Q: What does HISS give for Ta incorporated on the Hf sublattice paired with the H interstitial in m-HfO₂ (μ_tot(q = +2) = 0 μB, μ_tot(q = +1) = 1 μB, q = +1 in a metastable atomic configuration) (remark: one charge is never the lowest (negative U); the pair isn't bound at some charges; this method missed its lab check)?
A: The (+/2+) charge transition level above the VBM is 4.87 eV and the (+/2+) charge transition level below the CBM is 1.70 eV.

Q: What does HSE06 on r2SCAN geometries give for a Ga atom (bonded to 5 O at 1.91 to 2.06 Å) in amorphous Ga-Zn oxide (Ga:Zn = 5:1) (defect-free, quenched sample 4) (remark: such values missed their lab check; a learned potential made the glass)?
A: The quadrupole interaction constant C_Q of the ⁷¹Ga nucleus is -5.8 MHz.

Task: estimate the HSE06 result for Li on Ga's site in GaAl7N8 in Cm (an ordered alloy).
Answer: zero-phonon energy for electron capture at a centre of charge -1 3.45 eV, lattice reorganization energy λ (e⁻ capture, initial q = -1) 0.82 eV, mean phonon energy Eph for capture of an electron by the -1 charge state 75 meV, lower bound to the Huang-Rhys S factor for electron capture at a centre in charge state -1 10.9, classical energy barrier to non-radiative electron capture by the defect in charge state -1 2.09 eV and free-to-bound emission peak (radiative electron capture, initial q = -1) 2.63 eV

Task: estimate the optB88-vdW//rev-vdW-DF2 result for Si₃H₈* → SiH₃SiH₂SiH₂* + H* on Ru/Si-terminated RuSi(110) (CsCl-type) with 7.2 Cl per nm² already adsorbed (0.97 nm² surface supercell) (remark: not checked against measurements; the surface itself rearranges; the layer rearranges into a higher form than its reference, and a lower one may exist; it may split as it lands).
Answer: ΔE of reaction with adsorbates at infinite separation 1.00 eV

Task: estimate the RPBE on rescaled r2SCAN geometries result for a free-standing 1.16 nm thick (111) film of TiAl in P4/mmm (indices of the four-atom cell, 5 atomic layers) (remark: this method missed its lab check on elements' work functions).
Answer: work function Φ 4.19 eV

Q: What does transition-state theory on PBEsol give for an isolated Ag atom adsorbed at the B-type ledge of Rh(111) (triangular microfacet geometry) (remark: the same calculation in r2SCAN+rVV10 missed its lab check on barriers; only a scale, as the barrier is under 3 kT)?
A: The terrace site-to-site jump frequency per path at 100 °C is 6.7e+10 s⁻¹, the terrace site-to-site jump frequency per path at 250 °C is 1.6e+11 s⁻¹ and the terrace site-to-site jump frequency per path at 400 °C is 2.5e+11 s⁻¹.

Q: What does optB88-vdW//rev-vdW-DF2 give for NH₃ on acac-precovered Mo(110) (2.3 acac/nm²) (1.75 nm² cell, acac: acetylacetonate) (remark: the same calculation in rev-vdW-DF2 missed its lab check on clean surfaces; the layer has a lower arrangement that the search missed; the clean surface's cell may differ in width)?
A: The coverage-induced change in adsorption energy from the clean surface (positive if weaker) is -0.02 eV.

Q: What does LC-ωPBE-D3(BJ)/SMD//B3LYP-D4 give for Ge-Ge bond oxidation by HO₂⁻ in water (Ge cluster model GeH₂(GeH₃)-GeH₃) (2 additional explicit water molecules, 1 M etchant, single-step oxidation) (remark: this method missed its lab check)?
A: The Gibbs free energy of the reactant complex relative to the separated reactants at 25 °C is 27.1 kJ mol⁻¹, the TS free energy vs. isolated reactants (2 new Ge-O bonds, Ge-Ge and O-O cleaved, H transfer) at 25 °C is 151.5 kJ mol⁻¹ and the Gibbs free energy change from the separated reactants to the product complex at 25 °C is -315.2 kJ mol⁻¹.

Q: What does r2SCAN+rVV10 give for wurtzite Al0.67Sc0.33N with Y on 16.7% of the cation sites ((0001) film at +3% biaxial strain, one quasi-random Al24Sc16Y8N48 cell, uniform polarization reversal through the layered hexagonal structure) (remark: this method missed its lab check; real films switch at far lower fields)?
A: The forward intrinsic coercive field (maximum-slope estimate from the switching path) is 9.3 MV/cm and the Ec,int from the path's maximum slope, backward direction is 9.5 MV/cm.

Task: estimate the r2SCAN+rVV10 on rev-vdW-DF2 geometries result for an ordered monolayer of the carboxylic acid C5H10O2 (R-COOH → RCOO* + H*, R = butyl, H* on a surface anion) on adsorbate-free rutile-type SnO₂(110) (remark: this kind of calculation missed its lab check; sensitive to the slab's thickness; at one density or more, not every molecule is bonded to the surface; at one density or more, protons moved, so the layer isn't quite the equation's product).
Answer: packing density with the lowest energy per molecule among 2.33, 3.11 and 4.66 2.33 molecules/nm²

Q: What does DD-PBE0 on HSE06 geometries give for C incorporated on the O sublattice paired with Si incorporated on the Zr sublattice in monoclinic ZrO₂ in P2₁/c (charge +1, spin 1/2, on the O site with 4 Zr at a mean 2.21 Å, about C1 symmetry, nucleus: Si with 3 O at 1.64 to 1.67 Å and 1 C at 1.86 Å, part of the defect, 1.86 Å from the atom with the most spin) (remark: this charge is never the stable one; the isotropic part lacks core polarization)?
A: The isotropic hyperfine constant a(²⁹Si) is 37.8 MHz and the anisotropic ²⁹Si hyperfine constant b (A∥ = a + 2b) is -3.39 MHz.

Task: estimate the r2SCAN+rVV10 result for single S atom on free-standing graphene, divacancy with 4 rim C → N substitutions (at its landing site).
Answer: d⊥ from the sheet midplane 0.00 Å, Bader charge q on the S atom 0.77 e, magnetic moment in the PAW sphere of S 0.04 μ_B, shortest distance between the guest S and the N atoms of the sheet 1.96 Å and maximum atomic displacement in the sheet 0.16 Å

Measurements on Al2O3 (sapphire, R-3c) find a defect level above the valence band of 0.7 eV (single crystal, for Mg, 220 to 300 K, acceptor, thermal energy to free trapped hole, compensated crystals after UV excitation, thermal recombination kinetics).
Task: estimate the HSE06 result for Mg incorporated on the Al sublattice in α-Al₂O₃ (net magnetization 1 μB (q = 0), 0 μB (q = -1)).
Answer: (−/0) charge transition level above the VBM 0.69 eV and (−/0) charge transition level below the CBM 7.42 eV

Q: What does PBEsol give for the band of the symmetric C-H stretch of CH3 bonded to N (one mode per cell) at the reacting site after the step NMe2* → NMe* + CH3* (earlier: NMe2 is adsorbed alone) on bare Ru(0001) (1.0 nm² cell) (remark: the product may have lower forms)?
A: The ⟨d⟩ of the stretching bonds is 1.105 Å.

Q: What does ωB97M-V/SMD//B3LYP-D4 give for the scission of the Si-N bond of SiF₃-NHSiF₃ (a Si3N4 model cluster) by HF₂⁻ in aqueous solution (with 3 extra explicit water molecules and 1 M etchant, via an associative route) (remark: this method missed its lab check)?
A: The Gibbs free energy of the reactant complex relative to the separated reactants at 25 °C is 19.1 kJ mol⁻¹, the ΔG_TS1 relative to the sum of the isolated reactants (Si–O bond making, T = 25 °C) is 21.9 kJ mol⁻¹, the relative Gibbs energy of intermediate 1 (adduct, 25 °C, separated reactants = 0) is -19.8 kJ mol⁻¹, the Gibbs free energy of the second intermediate (adduct) relative to the separated reactants at 25 °C is -26.9 kJ mol⁻¹, the ΔG(separated reactants → TS3, 25 °C) for Si–F formation coupled with 2 H transfers is 8.8 kJ mol⁻¹ and the free energy of adduct intermediate IM3 with respect to the isolated reactants at 25 °C is -29.7 kJ mol⁻¹.

Q: What does r2SCAN+rVV10 with HSE06 band edges give for Co incorporated on the Mg sublattice in ordered Mg₀.₅Zn₀.₅Se in P-4m2 (ordered alloy, chemical potentials referenced to the elemental phases) (remark: not checked against measurements)?
A: The defect formation energy with EF halfway between the VBM and CBM is 2.38 eV and the defect charge state q (EF at midgap) is 0.00 e.

Q: What does r2SCAN molecular dynamics give for a recoiling Sb atom in Sb2Te3 (tetradymite structure, bonded to 6 Te, 140-atom cell at 0 K, at r2SCAN+rVV10's lattice, kicked along [-1 0.13 0.87 0.07], 18° from pointing at a bonded neighbour, on a line that passes 0.9 Å from the Te atom 2.8 Å ahead) (remark: not checked against measurements; from the kinematics of one head-on collision with a free atom)?
A: The minimum incident H ion energy to transfer the threshold displacement energy (any surviving defect) is 955 eV, the minimum incident He ion energy to transfer the threshold displacement energy (any surviving defect) is 252 eV, the minimum incident B ion energy to transfer the threshold displacement energy (any surviving defect) is 104 eV, the minimum incident F ion energy to transfer the threshold displacement energy (any surviving defect) is 66.6 eV, the minimum incident Ar ion energy to transfer the threshold displacement energy (any surviving defect) is 41.8 eV and the minimum incident As ion energy to transfer the threshold displacement energy (any surviving defect) is 33.0 eV.

Task: estimate the r2SCAN+rVV10 result for interstitial Co in stibnite Sb2S3 in Pnma.
Answer: nearest-neighbor Co-S distance (charge state +2) 2.27 Å, nearest-neighbor Co-S distance (charge state +1) 2.23 Å, nearest-neighbor Co-S distance (charge state -3) 2.17 Å and nearest-neighbor Co-S distance (charge state -5) 2.16 Å

Q: What does PBEsol on HSE06 geometries give for interstitial N next to interstitial N in wurtzite AlN in P63mc (charge -1, spin 1/2, about C1 symmetry, nucleus: Al with 5 N at 1.93 to 2.04 Å, 2.04 Å from the atom with the most spin)?
A: The aluminum-27 nuclear quadrupole coupling eQV_zz/h is -1.75 MHz and the spin density integrated over the atom's Voronoi cell is 0.017 electrons.

Task: estimate the r2SCAN+rVV10 result for a surface Si atom (bonded to O and 2 C, and to S of the adsorbate; 1.4 Å below the adsorbate-free surface's top heavy atom) beside reacted atomic S (turned into CH3S (with CH3 from the slab, on Si)) on silylated SiO₂ (α-cristobalite, (101) face) with 2.4 –OSi(CH₃)₃ and 2.4 residual OH per nm² (coverage = 0.61/nm2) (remark: one of several forms of this termination; other products may be lower).
Answer: r(Si-O) 1.66 Å, minimum Si–C bond length 1.85 Å, length of the longest silicon–carbon bond 1.86 Å and distance from surface Si to the bonded S atom of the adsorbate 2.15 Å

Q: What does HSE06 give for a normal As–As bond in the vicinity of the GaAs(001)/Al₂O₃ interface (GaAs with As termination) (1.5 Å into the GaAs from interface 2, the lower As-terminated (001) face of GaAs against Al2O3, at a site bonded to 1 Al + 1 As + 2 Ga) (remark: one site in one model; a charge may be bound only by the small cell; this method missed its lab check)?
A: The isotropic As-75 hyperfine coupling constant of the atom with the largest spin density, charge state -1 is 593.0 MHz.

Q: What does HSE06 on r2SCAN geometries give for an O atom (bonded to 3 In and 1 Ga; 2.77 Å from the defect) at an O vacancy holding two H (charge +2; as one H on metal and a hydroxyl; the missing O was bonded to 4 In; nearest metals In at 2.1 Å, In at 2.5 Å, In at 2.6 Å, In at 3.1 Å and In at 3.7 Å) in amorphous InGaZnO_x (In/Ga/Zn molar ratio 3/1/1) (remark: such values missed their lab check; a learned potential made the glass)?
A: The nuclear quadrupole coupling constant C_Q of ¹⁷O is -2.84 MHz.

Task: estimate the harmonic transition-state theory on r2SCAN+rVV10//rev-vdW-DF2 result for the splitting of surface-bound IrO into adsorbed iridium and oxygen atoms on Ir(100) (remark: the same calculation in rev-vdW-DF2 missed its lab check on barriers; a much lower path may exist).
Answer: log10(kf/s⁻¹) at 200 °C -5.0, log10(kf/s⁻¹) at 300 °C -1.9, log10(kf/s⁻¹) at 400 °C 0.2 and log10 of the backward rate constant in site⁻¹ s⁻¹ at 300 °C and unit coverages 6.2

Q: What does HSE06+rVV10 on r2SCAN+rVV10 geometries give for single Sr atom on freestanding 1T-PtS₂ monolayer with one S vacancy in the top S layer (remark: not checked against measurements; assumes that the spin changes freely)?
A: The penetration barrier from above, relative to the landing site is 2.92 eV and the penetration barrier from below, relative to the landing site is 2.95 eV.

Q: What does LDA give for the polar Pca2₁ phase of Hf₀.₂₅Zr₀.₇₅O₂ with 6.25 cat.% Sr and compensating vacancies on 3.12% of O sites (0 GPa, Zr₂₃Hf₇Sr₂O₆₂ quasirandom supercell, single configuration) (remark: not checked against measurements)?
A: The Hill-averaged bulk modulus is 205 GPa and the polycrystalline shear modulus in the Hill approximation is 96 GPa.

Task: estimate the ωB97M-V//r2SCAN+rVV10 result for the ligand transfer F* + B(CH3)3 → CH3* + BF(CH3)2, which hands CH3 to a top Al atom (originally bonded to 4 F and 2 O) on non-crystalline AlOF (surface unit cell of 1.39 nm²) (remark: r2SCAN+rVV10 missed its lab check on barriers; one site of one small amorphous model; the starting site has a lower form).
Answer: reaction barrier with respect to the adsorbed reactant 1.54 eV, transition-state energy relative to the separated reactants 1.04 eV and Ea,rev (from the adsorbed products) 0.19 eV

Q: What does RPBE on r2SCAN+rVV10 geometries give for a capacitor at V = 0 (film: wurtzite Al₀.₆₇Sc₀.₃₃N (0001), both electrodes: TiN (111) with Ti termination) (8 cation planes thick, ordered alloy with zigzag chains of the rarer cation, rock-salt TiN strained to fit the film, single domain, with In in place of all the outermost cations at its top interface, polarized toward the top interface) (remark: not checked against measurements; the electrode is strained by up to 5.6%; an interface reacted)?
A: The Δ(E_CBM − EF) at the top interface relative to the stoichiometric termination is -0.64 eV.

Q: What does HSE06 give for a V_N–H complex near the Si₃N₄/polar GaN interface (N-face GaN(000-1)/Si₃N₄, interface no. 2, 6.0 Å on the GaN side) (remark: one site in one model; a metastable level; the passivant doesn't stay bonded at the defect; this method missed its lab check)?
A: The ε(+2/+1) − E_VBM, GaN is 2.44 eV.

Q: What does optB86b-vdW on r2SCAN geometries give for vacancy-mediated migration of Cd in IrSi in Pnma (Si sublattice, paired with V_Si, lattice parameters b < a < c) (remark: the same calculation in r2SCAN missed its lab check; an upper bound)?
A: The extrinsic diffusion activation energy (fixed vacancy concentration) is 0.95 eV.

Task: estimate the optB88-vdW//rev-vdW-DF2 result for Cl atom transfer from adsorbed Al(CH₂CHCH₂)Cl₂ to the Al-terminated Ni₂Al₃(10-11) surface, leaving Al(CH₂CHCH₂)Cl* (remark: this method puts whole depositions too far uphill).
Answer: ΔE of reaction with adsorbates at infinite separation -0.37 eV

Task: estimate the r2SCAN on HSE06 geometries result for Pd incorporated on the Ga sublattice in beta-Ga₂O₃ in C2/m (charge -1, spin 1, on the Ga site with 6 O at a mean 2.00 Å, about Cs symmetry, nucleus: Ga with 4 O at 1.84 Å, 3.29 Å from the atom with the most spin) (remark: the sign means little, as η is near 1).
Answer: ⁶⁹Ga quadrupole coupling constant -20.8 MHz

Q: What does rev-vdW-DF2 on r2SCAN+rVV10 geometries give for the reaction Si-OH + CH3OH → Si-OCH3 + H2O of one molecule with one Si-OH bond in amorphous SiO₂ (OH/Si = 1/6, modeled as Si₃₆O₇₅H₆) (lowest of all such bonds tested) (remark: barely checked against measurements; the glass is a bond-switching model; probably about 0.2 eV too low, to judge by coupled cluster on molecules)?
A: The transition-state energy relative to the gas-phase molecule and pristine glass is 0.42 eV.